Calculated properties

Formula	Case	Theory	Remark	Mean metal–ligand bond distance ⟨d⟩ in metal layer 1 numbered from the surface and averaged over the two faces [Å]	Mean metal–ligand bond distance ⟨d⟩ in metal layer 2 numbered from the surface and averaged over the two faces [Å]
free-standing ZrO2 slab (parent phase: non-polar orthorhombic Pbcn, orientation: (110), cation layers: 4)	indexed on a 5.0 × 5.6 × 5.2 Å cell, bare	r²SCAN+rVV10	not checked against measurements; the Pbcn crystal isn't quite a minimum; it may have no barrier to the lower form; only metastable	2.094	2.126
Pca2_1 HfO2 (100) slab in vacuum (3 cation layers)	polar axis c, bare	r²SCAN+rVV10	not checked against measurements; it may have no barrier to the lower form; only metastable	2.049	2.124